Calculated properties

crystal; case; theory; remark; shortest distance from the molecule's H to the surface's Ti [Å]; height of the precursor's Ru above the undisturbed layer's top heavy atom [Å]; net Bader charge of the adsorbed molecule [e]
bare TiN(100) slab; "(2,4-dimethylpentadienyl)(ethylcyclopentadienyl)ruthenium adsorbed on a full inhibitor layer of 3-hexyne (bound by hexyne → C6H9* + ½ H2; 2.8 per nm²), less one molecule per cell,, supercell area of 1.78 nm²"; r²SCAN+rVV10; its electronic state is in doubt; 2.65; 0.4; -0.02